| Compound | Space group | System | Functional | Remark | Result |
|---|---|---|---|---|---|
| PtCo2Si6 (platinum cobalt silicide) | Immm | (0 0 1) face, 11.5-Å-thick slab | r²SCAN | - | specific surface energy 2.0 J/m^2 |
| ordered Ga0.2Al0.8As0.6Sb0.4 | R3m | - | r²SCAN | - | cell parameter a 4.156 angstrom; lattice parameter c 51.04 angstrom; calculated density 4.214 g/cm³; mean NN distance 2.501 angstrom; smallest interatomic separation 2.455 angstrom |
| CaFCl | P4/nmm | neutral Cl vacancy, under +0.75% of biaxial strain in the (001) plane, 24-atom cell | r²SCAN | - | maximum spin magnetic moment on a single atom 0.064 μB |
| InSb3Te6 | - | sheet | LDA | doubtful | ionisation energy 5.1 eV |
| FeSnAs (iron tin arsenide) | Pmn2_1 | (1 0 0) face, 4.5-Å-thick slab | revPBE | doubtful | work function 4.1 eV |
| intermetallic Ti3Al5 | Pmmm | - | GGA-PBEsol | - | cell parameter a 3.886 angstrom; lattice constant b 3.999 angstrom; lattice parameter c 8.052 angstrom |
| vacancy-ordered double perovskite cesium hexaiodozirconate | - | (1 1 1) face, 20.0-Å-thick slab | HSE06@PBE | - | calculated band-gap energy 3.0 eV |
| ordered Hf0.5Zr0.5Br3.5Cl0.5 | P1 | - | optB88-vdW | - | average volume per atom 32 Å³/atom |
| 2H-molybdenum(IV) telluride | P6_3/mmc | - | rev-vdW-DF2 | doubtful: two programs disagree under rev-vdW-DF2 | hole effective mass m_h* harmonically averaged over directions 1.357 m₀ |
| intermetallic Fe3Co2Ni | Cmmm | - | GGA-PBE | - | density of states within about 0.2 eV of the Fermi energy 0.989 states/eV per atom; electron spin polarization in an energy window around E_F -72.41 %; maximum spin magnetic moment on a single atom 2.738 μB |
| MnP-type PtGe | Pnma | (010) surface, 7.4 Å film | GGA-PBEsol | - | density of states within about 0.4 eV of the Fermi energy 0.463 states/eV per atom |
| antifluorite Li2S | Fm-3m | (111) surface, 6.6 Å film | GGA-PBE | - | specific surface energy 0.3 J/m^2 |
| intermetallic Sc3Al | Pm-3m | (1 1 1) face, 12.6-Å-thick slab | GGA-PBEsol | - | mean NN distance 3.029 angstrom; film thickness (nucleus to nucleus) 10.15 angstrom; smallest interatomic separation 2.981 angstrom |
| Pb2Se2SnTe | Imm2 | (0 1 0) face, 9.3-Å-thick slab | HSE06@PBE | - | calculated lowest direct band-gap energy E_dir 0.846 eV |
| ordered HfGe0.5Si0.5O4 | C2 | point defect Ta_Hf (site 2 of 2), 1-in-4 replacement | SevenNet-0+D3(BJ) (machine-learned potential) | - | substitution energy 3.1 eV |
| TiTaSi4 (titanium tantalum silicide) | F222 | point defect Ti_Ta^0, 36-atom supercell, referenced to the pure elements | GGA-PBEsol | - | formation energy -0.4 eV |
| In5GaN6 (indium gallium nitride) | P31m | - | r²SCAN | - | average volume per atom 15 Å³/atom |
| ordered Hf0.25Zr0.5Ti0.25O2 | I-42m | - | MACE-MPA-0 (machine-learned potential) | - | average volume per atom 11 Å³/atom |
| ordered AgBiSe1.75S0.25 | R3m | point defect Se_Bi^0 (next to 1 S and 5 Se), 32-atom supercell, referenced to the pure elements | GGA-PBEsol | doubtful | formation energy 1.5 eV |
| As2Hf3PRu3 | P3 | point defect Pb_As (next to 3 Hf and 6 Ru), 1-in-6 replacement | GGA-PBEsol | - | substitution energy 2.7 eV |
| ordered W0.25Mo0.75 | R-3m | - | GGA-PBEsol | - | density of states within about 0.2 eV of the Fermi energy 0.584 states/eV per atom; average electron speed at the Fermi level 7.406 10⁵ m/s |
| iron dichloride | P4_2/mnm | (1 0 0) face, 14.9-Å-thick slab | PW91 | not the ground state | work function 5.9 eV |
| TiNbSi4 (titanium niobium silicide) | F222 | (1 1 0) face, 6.2-Å-thick slab | GGA-PBEsol | - | specific surface energy 2.7 J/m^2 |
| Ni2Al5 | P63/mmc | Pt substituting for Ni (9-fold site), 1 in 8 | r²SCAN | - | substitution energy -0.8 eV |